First-principles data

formula & symmetry & case & theory & remark & result \\
\hline
Ge$_{5}$STe$_{4}$ & C2/m, #12 & - & DFT-r2SCAN & - & computed energy band gap 0.20 eV \\
ReAlGe & P4/nmm, #129 & - & GW (G₀W₀@r2SCAN) & - & computed direct gap E$_{g}$,dir 0.842 eV \\
IrPt$_{2}$Cu & Pmmm, #47 & - & DFT-r2SCAN & - & minimum optical phonon frequency ω$_{min}$ at the Γ point (imaginary modes negative) 97.05 cm-1 \\
SrRh2SiAs & I4mm & - & r2SCAN+rVV10 & - & electronic DOS in a window of about ±0.2 eV centered on the Fermi energy 0.516 states/eV per atom \\
Al$_{7}$P$_{2}$As$_{4}$Sb & R3m, #160 & - & PET-OMAD-S (machine-learned potential) & without LO-TO splitting & ω$_{max}$(Γ) 437 cm-1 \\
CsAgOsO4 & I-4 & - & DFT-PBEsol & - & hole effective mass (harmonic mean over directions) 2.786 m₀; VRH shear modulus G 5.02 GPa; aggregate Young's modulus Y (VRH) 13.82 GPa; stiffness matrix element C11 31.75 GPa; stiffness matrix element C12 8.67 GPa \\
TiMoPtAl & Pmmm, #47 & - & SevenNet-0 (machine-learned potential) & - & formation enthalpy -0.78 eV atom⁻¹ \\
Ti$_{4}$PAsBiSb & P2/m, #10 & +3% (001) biaxial strain & DFT-PBEsol & without LO-TO splitting & ω$_{max}$(Γ) 432 cm-1 \\